Computed values

the study of doping limits (r2SCAN, against HSE06's band edges) gives ThTi2O6 [No. 15] an n-type doping limit below the CBM of 0.13 eV and a p-type doping limit relative to the valence band maximum of 1.86 eV.